DFT results

- Ca(110) [Fm3̄m]/Li₂AgSb(110) [F4̄3m] junction: r²SCAN+rVV10 shortest interatomic distance across the interface 2.85 Å, interface dipole -0.963 eV
- CaCuGe₂(100) (Cmcm, no. 63): DFT (r2SCAN) γ_surf 0.93 J/m^2